An O atom (bonded to 2 In and 1 Ga; 3.29 Å from the defect) at an O vacancy (charge 0; the missing O was bonded to 2 In and 1 Ga; nearest metals In at 1.9 Å, In at 2.1 Å, Ga at 2.1 Å, In at 3.4 Å and In at 3.5 Å) in amorphous In-Ga-O with In:Ga = 3:1 was studied in r²SCAN (remark: such values missed their lab check; a learned potential made the glass; it may ionize in a larger cell), where its electric quadrupole coupling constant C_Q of the O-17 nucleus equals 3.97 MHz and its EFG asymmetry parameter η equals 0.37. Pd(111) covered with a layer of atomic F (F areal density 10.1 atoms nm⁻²) was studied in rev-vdW-DF2 (remark: this method missed its lab check on pure metals; metastable, as a structure with a displaced host atom lies lower), where its mean adsorption energy per F atom, F taken from gaseous HF minus ½ H2, negative if exothermic equals 0.76 eV. Zn on Hf's site in HfSiO4 (I41/amd) (net spin 1 μB at charge +1 and 0 μB at charge 0) was studied in r²SCAN (remark: the same atoms are lower as another defect; the spin is unsure; one charge would lose its carrier to a band; from an extrapolated curve; such barriers missed their lab check, and real ones can be far lower), where its Marcus barrier for valence-band hole capture by the 0 charge state equals 0.15 eV. Within optB88-vdW//rev-vdW-DF2, HCO adsorbed on Rh(211) precovered with hexafluoroacetylacetonate at 1.7 per nm² (1.78 nm² cell, hfac: hexafluoroacetylacetonate) (remark: the same calculation in rev-vdW-DF2 missed its lab check on clean surfaces; the layer has a lower arrangement that the search missed; the search may have missed a lower arrangement of the layer) is found to have an E_f [CH4(g)/H2O(g)/H2(g) reference] of 0.87 eV.